formula & symmetry & method & result \\
\hline
ordered Ba0.5Sr0.5TiTe3 & P-6m2 & r2SCAN meta-GGA & electronic DOS in a window of about ±0.4 eV centered on the Fermi energy 0.399 states/eV per atom \\
hafnium niobium nitride (Hf5Nb3N8) & P2/m & revPBE & electronic DOS in a window of about ±0.4 eV centered on the Fermi energy 0.295 states/eV per atom \\
ordered Hf1.5Ti0.5CN & R3m & r2SCAN meta-GGA & electronic DOS in a window of about ±0.4 eV centered on the Fermi energy 0.248 states/eV per atom \\
intermetallic IrCo2Ni & P3m1 & SCAN & electronic DOS in a window of about ±0.4 eV centered on the Fermi energy 0.891 states/eV per atom; near-EF spin polarization -46.26 %; maximum local spin moment 2.060 μ_B \\